Simulation summary

Formula & Case & Theory & Remark & Enthalpy relative to the separated reactants at 298 K [kJ/mol] \\
\hline
reactant complex of the gas-phase oxygen transfer MoO3 + CO → MoO2 + CO2 & singlet & ωB97M-V//ωB97X-D3(BJ) & not checked against measurements & -122.4 \\
post-reaction complex for the gas-phase ligand metathesis RuOF$_4$ + AlH$_3$ → RuH(O)F$_3$ + AlH$_2$F & singlet & ωB97M-V//ωB97X-D3(BJ) & not checked against measurements & -343.4 \\
Ga(CH$_3$)$_3$···H$_2$O$_2$ precursor complex on the gas-phase protolysis pathway to Ga(CH$_3$)$_2$(OOH) + CH$_4$ & singlet & ωB97M-V//ωB97X-D3(BJ) & not checked against measurements & -41.3 \\
ligand-exchange intermediate for ZnCl$_2$(g) + AlH(CH$_3$)$_2$(g) → ZnHCl(g) + Al(CH$_3$)$_2$Cl(g) & singlet, with both the old and the new bonds & r²SCAN-D4//ωB97X-D3(BJ) & not checked against measurements & -141.4 \\
reactant-side complex on the gas-phase abstraction pathway from AlH(CH$_3$)$_2$ + Cl to AlH(CH$_2$)(CH$_3$) + HCl & doublet & PW6B95-D3(BJ)//ωB97X-D3(BJ) & not checked against measurements & -198.3 \\
reactant-side complex on the gas-phase abstraction pathway from Al(CH$_3$)$_3$ + H to Al(CH$_2$)(CH$_3$)$_2$ + H$_2$ & doublet & PBE0-D3(BJ)//ωB97X-D3(BJ) & not checked against measurements & -32.2 \\
an intermediate of the gas-phase reaction Al(CH3CH(CH3)O)(CH3)2 + Si(NH2)(OSiH3)3 → Al(CH3)2(NH2) + Si(OSiH3)3(OCH(CH3)2) & singlet, with both the old and the new bonds; second reactant: a molecular model of an amino group on oxide; surface modeled: silicon oxynitride & PBE0-D3(BJ)//ωB97X-D3(BJ) & not checked against measurements & -112.3 \\
reactant-complex minimum on the gas-phase potential energy surface for Si(OCH$_3$)$_3$(CH$_2$CH$_2$CH$_3$) + Si(O)(OSiH$_3$)$_3$ → Si(OCH$_2$)(OCH$_3$)$_2$(CH$_2$CH$_2$CH$_3$) + Si(OH)(OSiH$_3$)$_3$ & doublet; second reactant: a molecular model of a non-bridging oxygen, which is an Si-O radical; surface modeled: silica & ωB97M-V//ωB97X-D3(BJ) & not checked against measurements & -52.8 \\